Simulation summary

Calculations on PdTeS (No. 12) with r²SCAN yield an elastic constant (C44) of 20.8 GPa, an elastic constant (C55) of 16.5 GPa, an elastic constant (C66) of 37.0 GPa, an elastic constant (C15) of 11.1 GPa, an elastic constant (C25) of 7.5 GPa and an elastic constant (C35) of 4.4 GPa.
Calculations on Ru3NbSc2 (No. 65) with r²SCAN yield an elastic constant (C44) of 73.7 GPa, an elastic constant (C55) of 72.4 GPa and an elastic constant (C66) of 126 GPa.
Calculations on ZnCuP2O7 (No. 2) with r²SCAN yield an elastic constant (C44) of 43.2 GPa, an elastic constant (C55) of 70.0 GPa, an elastic constant (C66) of 72.1 GPa, an elastic constant (C14) of -0.3 GPa, an elastic constant (C15) of 36.1 GPa and an elastic constant (C16) of 0.2 GPa.
With r²SCAN, we obtain for TiCu3Zn9 (C2/m) an elastic constant (C44) of 85.7 GPa, an elastic constant (C55) of 53.6 GPa, an elastic constant (C66) of 54.5 GPa, an elastic constant (C15) of -3.5 GPa, an elastic constant (C25) of 0.3 GPa and an elastic constant (C35) of 0.2 GPa.